First-principles data

With LAK on r²SCAN geometries, we obtain for an O atom (bonded to 1 In and 2 Ga; 3.64 Å from the defect) at interstitial H (charge +1; as a hydroxyl; nearest metals Ga at 2.5 Å, Ga at 2.5 Å, Ga at 2.8 Å, Ga at 2.8 Å and In at 3.0 Å) in amorphous oxide with a metal composition of In:Ga:Zn = 1:4:1 (remark: such values missed their lab check; a learned potential made the glass) a ¹⁷O quadrupole coupling constant (C_Q) of 4.39 MHz. With LAK on r²SCAN geometries, we obtain for an O atom (bonded to 3 Ga at 1.81 to 2.13 Å) in amorphous GaZnO_x (Ga/Zn = 2/1) (quenched sample no. 7, free of defects) (remark: such values missed their lab check; a learned potential made the glass; the sign means little, as η is near 1) a ¹⁷O quadrupole coupling constant (C_Q) of -3.72 MHz. With LAK on r²SCAN geometries, we obtain for an O atom (bonded to 3 In and 1 Zn; to 2 In and 2 Zn without the defect; 3.19 Å from the defect) at an O vacancy holding one H (charge -1; as H on metal; the missing O was bonded to 3 In and 1 Zn; nearest metals In at 1.6 Å, In at 2.0 Å, Zn at 2.3 Å, In at 2.7 Å and In at 3.6 Å) in amorphous InZnO_x (In/Zn = 1/3) (remark: such values missed their lab check; a learned potential made the glass; it may ionize in a larger cell; metals trap two of the electrons, and in HSE06 such forms are almost never as stable as charge +1) a ¹⁷O quadrupole coupling constant (C_Q) of 2.16 MHz. Calculations on an O atom (bonded to 2 In and 1 Ga; 2.62 Å from the defect) at interstitial H (charge -1; as H on metal; nearest metals Ga at 1.7 Å, In at 1.9 Å, Ga at 2.8 Å, Ga at 3.0 Å and Ga at 3.0 Å) in amorphous oxide with a metal composition of In:Ga:Zn = 2:3:1 with HSE06 on r²SCAN geometries (remark: such values missed their lab check; a learned potential made the glass; usually not the lowest form at this charge) yield a ¹⁷O quadrupole coupling constant (C_Q) of 3.46 MHz.